| Compound | System | Method | Mean nearest-neighbour (NN) spacing [Å] | Distance between the top and bottom atomic planes of the slab [Å] | Shortest interatomic distance d_min [Å] |
|---|---|---|---|---|---|
| Pt2Mo-type Ni2V (001) surface | film 7.5 angstroms in thickness | DFT (PBEsol) | 2.458 | 6.153 | 2.447 |